{"compound": "monoclinic CeTiO4", "space_group": "P2/c", "method": "r2SCAN meta-GGA", "formation energy [eV/atom]": -3.5}